Computed values

Calculations on KLiGaI3 (space group P21/m) with r2SCAN+rVV10 yield a ⟨V_Bader⟩(K) of 22.8 Å3, a ⟨V_Bader⟩(Li) of 4.1 Å3, a ⟨V_Bader⟩(Ga) of 25.0 Å3 and a ⟨V_Bader⟩(I) of 54.3 Å3.

With r2SCAN meta-GGA, we obtain for Sc3GaN (space group Pm-3m) a ⟨V_Bader⟩(Sc) of 11.7 Å3, a ⟨V_Bader⟩(Ga) of 34.1 Å3 and a ⟨V_Bader⟩(N) of 14.2 Å3.

Calculations on Ba4As2ICl (space group P2/m) with r2SCAN+rVV10 yield a ⟨V_Bader⟩(Ba) of 30.5 Å3, a ⟨V_Bader⟩(As) of 47.5 Å3, a ⟨V_Bader⟩(I) of 53.0 Å3 and a ⟨V_Bader⟩(Cl) of 41.1 Å3.

With r2SCAN meta-GGA, we obtain for Na2PtRh2Se6 (space group C2/m) a ⟨V_Bader⟩(Na) of 10.1 Å3, a ⟨V_Bader⟩(Pt) of 17.9 Å3, a ⟨V_Bader⟩(Rh) of 15.7 Å3 and a ⟨V_Bader⟩(Se) of 29.2 Å3.